## monoclinic P$_{6}$Sc$_{5}$Zr [C2/m, No. 12], neutral scandium antisite on the phosphorus site (site 2 of 2), 36-atom cell
r²SCAN+SOC results
near-Fermi-level density of states (DOS, window half-width ≈ 0.4 eV): 0.345 states/eV per atom

## ordered Cs$_{0.8}$K$_{0.2}$H, (11$\bar{2}$0)-oriented slab, about 9 Å thick (on the ordered crystal's own axes), with Tl for the outermost Cs
r2SCAN meta-GGA results
calculated min. direct gap: 2.191 eV